First-principles data

Compound	System	Method	Remark	Result
amorphous In-Ga-Zn oxide (In:Ga:Zn = 3:2:1)	O atom (neighbours Ga at 1.85 Å (which has 3 O), Zn at 1.92 Å (4 O), In at 2.13 Å (5 O); 3.26 Å from the defect) at an O vacancy holding two H (charge +1; as H2; the missing O was bonded to 2 In, 1 Ga and 1 Zn; nearest metals Ga at 2.0 Å, Zn at 2.6 Å, In at 2.8 Å, In at 3.1 Å and In at 3.6 Å)	HSE06 on r²SCAN geometries	a learned potential made the glass; it may ionize in a larger cell; this form is never the stable one in HSE06	net s spin on the atom (in its PAW sphere) 0.011 electrons; net p spin on the atom (in its PAW sphere) 0.048 electrons
amorphous Ga-Zn oxide (Ga:Zn = 1:2)	Ga atom (neighbours O at 1.84, 1.85 and 1.89 Å; nearest metal Zn at 2.61 Å; 1.78 Å from the defect) with the most spin in its sphere at an O vacancy (charge +1; the missing O was bonded to 1 Ga and 2 Zn; nearest metals Zn at 1.6 Å, Ga at 1.8 Å, Zn at 2.4 Å, Ga at 3.2 Å and Zn at 3.4 Å)	LAK on r²SCAN geometries	a learned potential made the glass; this form is never the stable one in HSE06	net s spin on the atom (in its PAW sphere) 0.072 electrons; net p spin on the atom (in its PAW sphere) 0.092 electrons; net d spin on the atom (in its PAW sphere) 0.010 electrons
a-InGaZnO4 (low density, 5.24 g/cc)	O atom (neighbours Ga at 1.82 Å (which has 3 O), Ga at 1.87 Å (4 O), Zn at 1.93 Å (4 O); 2.93 Å from the defect) at an O vacancy (charge +1; the missing O was bonded to 2 In and 1 Ga; nearest metals In at 2.4 Å, In at 2.5 Å, Ga at 3.1 Å, Ga at 3.1 Å and In at 3.5 Å)	r2SCAN meta-GGA	a learned potential made the glass; this form is never the stable one in HSE06	net s spin on the atom (in its PAW sphere) 0.005 electrons; net p spin on the atom (in its PAW sphere) 0.054 electrons
amorphous phase of In-Ga-Zn-O with 2:1:2 cation stoichiometry	Zn atom (neighbours O at 1.94, 1.94, 1.99 and 2.27 Å; H at 1.70 Å; nearest metal In at 3.02 Å; 1.7 Å from the defect) at interstitial H (charge 0; as H on metal; nearest metals Zn at 1.7 Å, Zn at 2.8 Å, Ga at 2.9 Å, In at 3.2 Å and In at 3.3 Å)	LAK on r²SCAN geometries	a learned potential made the glass; the structure isn't a minimum in HSE06; this form is never the stable one in HSE06	net s spin on the atom (in its PAW sphere) -0.002 electrons; net p spin on the atom (in its PAW sphere) 0.010 electrons; net d spin on the atom (in its PAW sphere) 0.091 electrons
amorphous ternary oxide containing indium and zinc in a mole ratio of 1 to 1	Zn atom (neighbours O at 1.95, 1.97, 1.98 and 2.03 Å; H at 1.74 Å; nearest metal Zn at 2.92 Å; 1.74 Å from the defect) at interstitial H (charge 0; as H on metal; nearest metals Zn at 1.7 Å, Zn at 1.8 Å, In at 3.0 Å, In at 3.1 Å and Zn at 3.2 Å)	r2SCAN meta-GGA	a learned potential made the glass; the structure isn't a minimum in HSE06; this form is never the stable one in HSE06	net s spin on the atom (in its PAW sphere) -0.013 electrons; net p spin on the atom (in its PAW sphere) -0.010 electrons; net d spin on the atom (in its PAW sphere) 0.087 electrons
amorphous In-Ga-Zn oxide (In:Ga:Zn = 1:4:1)	In atom (neighbours O at 2.11, 2.11, 2.13, 2.16, 2.30 and 2.33 Å; nearest metal Ga at 3.03 Å; 3.62 Å from the defect) at an O vacancy (charge +1; the missing O was bonded to 2 Ga and 1 Zn; nearest metals Zn at 1.8 Å, Ga at 1.8 Å, Ga at 2.3 Å, Zn at 3.5 Å and In at 3.6 Å)	LAK on r²SCAN geometries	a learned potential made the glass; this form is never the stable one in HSE06	net s spin on the atom (in its PAW sphere) 0.001 electrons; net p spin on the atom (in its PAW sphere) 0.000 electrons; net d spin on the atom (in its PAW sphere) 0.000 electrons
amorphous phase of In-Ga-Zn-O with 1:3:2 cation stoichiometry	Ga atom (neighbours O at 1.80, 1.87 and 1.90 Å; H at 1.64 Å; nearest metal Ga at 2.98 Å; 1.64 Å from the defect) at an O vacancy holding one H (charge 0; as H on metal; the missing O was bonded to 3 Ga; nearest metals Ga at 1.8 Å, Ga at 1.8 Å, Ga at 2.0 Å, Ga at 3.5 Å and Zn at 3.5 Å)	HSE06 on r²SCAN geometries	a learned potential made the glass; it may ionize in a larger cell; this form is never the stable one in HSE06	net s spin on the atom (in its PAW sphere) 0.045 electrons; net p spin on the atom (in its PAW sphere) 0.055 electrons; net d spin on the atom (in its PAW sphere) 0.008 electrons
amorphous phase of In-Ga-Zn-O with 1:1:2 cation stoichiometry	In atom (neighbours O at 2.04, 2.11, 2.13, 2.16 and 2.21 Å; nearest metal Ga at 2.99 Å; 4.44 Å from the defect) at an O vacancy (charge +1; the missing O was bonded to 2 Ga and 1 Zn; nearest metals Ga at 1.6 Å, Ga at 2.0 Å, Zn at 2.3 Å, Zn at 3.5 Å and Ga at 3.6 Å)	LAK on r²SCAN geometries	a learned potential made the glass; this form is never the stable one in HSE06	net s spin on the atom (in its PAW sphere) 0.002 electrons; net p spin on the atom (in its PAW sphere) 0.000 electrons; net d spin on the atom (in its PAW sphere) 0.000 electrons